Computed values

r²SCAN run on Ga3B4P7 (R3m, no. 160), in the Ga3B4As7 lattice finished: average nearest-neighbor distance = 2.139 Å, average of the 4 shortest interatomic distances from the P site = 2.249 Å
r²SCAN run on In3AlAs2Sb2 (Fmm2, no. 42) (remark: without LO-TO splitting) finished: maximum zone-center phonon frequency (no LO-TO splitting) = 319 1/cm
PBEsol+DMFT run on Ni4Cu3 (R3, no. 146), in the Pt4Cu3 lattice finished: largest persistent d-electron local moment in the paramagnet = 0.531 μB, largest unscreened (instantaneous) d-shell local moment = 1.037 μB, quasiparticle mass enhancement = 3.642
AM05+SOC run on FeCo5Al3Si3 (Imm2, no. 44) finished: net spin moment = 0.18 μ_B/atom
GGA-PBEsol run on Mg4InGaAs2N8 (Pm, no. 6), in the Mg4InGaSb2N8 lattice finished: static dielectric constant = 11.4
r²SCAN+D3(BJ) run on RbZnBiF6 (P312, no. 149) finished: electron effective mass = 1.10 m0
MACE-MPA-0 (machine-learned potential) run on RhPt2Mg3 (P4/mmm, no. 123) finished: V/N = 15.5 Å³ per atom
HSE03 run on LaMn2Ge2N (Cmmm, no. 65) finished: calculated band gap = 0.00 eV
GGA-PBEsol run on ThNBr (P4/nmm), -0.5% biaxial strain in the (001) plane (remark: doubtful: it relaxed to a cell whose proportions differ from the given one's by over 8%) finished: strain energy = 0.478 meV per atom, mean in-plane stress σ∥ (positive = tensile) = -0.781 GPa
rMS-RPBEl run on Ru3As2 (P-3m1, no. 164) finished: heat of formation = -0.11 eV per atom
PET-OMat-S (machine-learned potential) run on CaAgZn2 (R-3m, no. 166) finished: V/N = 21.8 Å³ per atom
HSE run on Na3La3S3Te2Se (Cm, no. 8) finished: calculated minimum direct band gap = 2.956 eV, direction-averaged hole mass mh (harmonic mean) = 0.743 m0